Calculated properties

According to DFT (PBEsol), a (100) film of CaPd4In2 (about 12 Å thick (on the ordered crystal's own axes)) has a lattice constant a of 4.320 Å, a b-axis lattice constant of 7.820 Å, an average nearest-neighbor distance of 2.658 Å and a thickness d from the bottommost to the topmost atom of 10.16 Å.
At the DFT (PBEsol) level, PbSn2ZnS4 in P1 shows a lattice constant a of 3.971 Å, a b-axis lattice constant of 6.581 Å, a lattice parameter c of 7.800 Å, a crystallographic density Dx of 5.524 g/cm^3, an average nearest-neighbor distance of 2.484 Å and a mean nearest-neighbour distance of S of 2.398 Å.
At the r2SCAN meta-GGA level, Ta3W2Mo in Cmmm shows a lattice constant a of 4.569 Å, a b-axis lattice constant of 13.65 Å and a lattice parameter c of 6.439 Å.
At the r2SCAN meta-GGA level, a Hg substitutional on Cd (Hg_Cd) in cubic perovskite CdCsF3 in Pm-3m, No. 221 (site fraction 1/7) shows a lattice constant a of 4.503 Å, a ⟨dNN⟩ (dopant site, 6-fold coordination) of 2.307 Å and a volume change per atom of 1.029 %.